Calculated properties

HSE06 hybrid DFT run on FeRu₃Al₁₂ in Amm2, orthorhombic finished: computed E_gap = 0.46 eV
mBEEF run on CaPbSn2O6 in Amm2, neutral Pb-on-Sn antisite, 30-atom cell, from the pure elements (remark: doubtful: it includes the strain energy of another functional's geometry) finished: formation enthalpy = 2.66 eV
MS1 run on ordered LaSe₁.₇₅S₀.₂₅ in P1, triclinic (remark: doubtful: it includes the strain energy of another functional's geometry) finished: E_f = -1.87 eV atom⁻¹
HLE17 run on ZrPt₂Se₄Te₂ in Cm, monoclinic, two-dimensional structure, thickness of 2 layers finished: mean density of states in a window of roughly ±0.2 eV centred on E_F = 0.171 states/eV per atom
WC run on ordered PbS₀.₁₂₅Te₀.₈₇₅ in P-1, triclinic, point defect Te_Pb[0] (site 4 of 4), calculated in a cell of 32 atoms finished: computed largest gap near E_F = 0.237 eV, computed energy of the lowest unoccupied state relative to the highest occupied state = 0.237 eV
HSEsol+SOC run on BaMg, (101)-oriented slab, t ≈ 12 Å, outermost Ba atoms replaced with Sr finished: mean density of states in a window of roughly ±0.2 eV centred on E_F = 0.727 states/eV per atom
r2SCAN+rVV10 run on rhombohedral Ni3Se2 in R32, (10-10) surface, 8.6 Å film finished: workfunction = 5.02 eV
r2SCAN meta-GGA run on Ta₂Nb₂Ir in Fmmm, orthorhombic finished: atomic volume = 17.2 Å³/atom
DFT-LDA run on thortveitite-type In₂Ge₂O₇, point defect P_In, substituted fraction x = 1/6 (remark: doubtful: it includes the strain energy of another functional's geometry) finished: substitution energy = 2.30 eV
MACE-MPA-0 (machine-learned potential) run on ordered Hf₂NiAs₀.₇₅P₀.₂₅ in Cm, monoclinic finished: bulk modulus K = 146 GPa
r2SCAN+D3(BJ) run on HfTaSnSe₆ in P3m1, trigonal, point defect Al_Sn, substituted fraction x = 1/4 finished: mean density of states in a window of roughly ±0.4 eV centred on E_F = 0.304 states/eV per atom
SOGGA run on Ba₂UMnS₆ in Fm-3m, cubic finished: E_f = -1.47 eV atom⁻¹
DFT (PBEsol) run on Pd₂PtSn₂ in Cmc2₁, orthorhombic finished: atomic volume = 17.4 Å³/atom
DFT-LDA run on TaRh₆Pt₅ in Cmmm, orthorhombic (remark: doubtful: it includes the strain energy of another functional's geometry) finished: E_f = -0.25 eV atom⁻¹
optPBE-vdW run on TiTaCr4 in F-43m finished: mean density of states in a window of roughly ±0.4 eV centred on E_F = 0.817 states/eV per atom
r2SCAN+D3(BJ) run on CdHgTe2 in P3121, Sb substituting for Hg, 1 in 9 (remark: doubtful) finished: substitution energy = 1.31 eV
r2SCAN meta-GGA run on Zn₃Al₂Zr₃N₈ in Cm, monoclinic, point defect C_N (site 5 of 6), substituted fraction x = 1/16 finished: substitution energy = 3.59 eV
HSE06 hybrid DFT run on SrRuPF in P4/nmm, (101) surface, 14.5 Å film (remark: doubtful) finished: workfunction = 3.90 eV
r2SCAN meta-GGA run on La₃Y₅S₈ in R-3m, rhombohedral, point defect V_S[0] (next to 2 La and 4 Y), calculated in a cell of 32 atoms finished: average outward displacement of the defect's nearest neighbors = 0.030 angstrom, maximum displacement of a host atom from its unrelaxed position = 0.103 angstrom
vdW-DF2 run on Nb₉Te₁₆Se₂ in P1, triclinic, near pair finished: mean density of states in a window of roughly ±0.4 eV centred on E_F = 0.487 states/eV per atom
DFT (PBEsol) run on Ta2MoCo9 in P-3m1 finished: elastic stiffness c33 = 542.2 GPa, elastic stiffness c44 = 144.1 GPa, ν_VRH = 0.260, longitudinal wave velocity of the polycrystalline aggregate = 6.422 km s⁻¹, polycrystalline shear wave velocity = 3.658 km s⁻¹, Debye temperature from elastic constants = 537.8 K
DFT-LDA run on (10-10) In₅AlAs₆ surface in P31m, trigonal, thickness t = 12.7 Å finished: E_vac − E_VBM = 5.17 eV
r2SCAN+SOC run on Ti₄Ru₅Si in P4/mmm, tetragonal, point defect Ti_Ru[0] (site 1 of 3), calculated in a cell of 40 atoms finished: mean density of states in a window of roughly ±0.4 eV centred on E_F = 0.354 states/eV per atom
DFT (PBEsol) run on V₅MoFe₄ in P4/mmm, tetragonal finished: atomic volume = 12.0 Å³/atom
r2SCAN meta-GGA run on Ti₃C₂O in C2/m, monoclinic finished: atomic volume = 10.0 Å³/atom
HSE06 hybrid DFT run on ordered Mg₀.₂Cd₀.₄Zn₀.₄O in I-4m2, tetragonal, point defect Hg_Zn, substituted fraction x = 1/10 (remark: doubtful: it includes the strain energy of another functional's geometry) finished: substitution energy = 2.88 eV
DFT-LDA run on ScGeSe₃ in Cmc2₁, orthorhombic, two-dimensional structure, 1L nanosheet finished: mean density of states in a window of roughly ±0.2 eV centred on E_F = 0.278 states/eV per atom
DFT (PBEsol) run on (010) double perovskite MgSm₂IrO₆ surface, thickness t = 8.4 Å finished: largest local spin magnetic moment μ_spin = 5.012 Bohr magnetons
HISS run on (101) Zr₆C₂N surface in P4₂/mnm, tetragonal, thickness t = 9.5 Å finished: computed E_gap = 0.00 eV
DFT (PBEsol) run on ordered In₀.₆Al₀.₄As₀.₂Sb₀.₈ in C2, monoclinic finished: isotropic shear modulus μ (Hill approximation) = 25.17 GPa, isotropic Young's modulus in the Voigt–Reuss–Hill (VRH) scheme = 64.60 GPa, ν_VRH = 0.283, empirical-model Hv = 3.801 GPa, longitudinal wave velocity of the polycrystalline aggregate = 4.011 km s⁻¹
HSE06 hybrid DFT run on NiC₄N₂H₈O₄ in C2/m, monoclinic, two-dimensional structure, thickness of 2 layers finished: computed E_gap = 3.84 eV
DFT (PBEsol) run on (001) CaAg₄P₂ surface in P4₂/mnm, tetragonal, thickness t = 4.1 Å finished: E_vac − E_VBM = 4.55 eV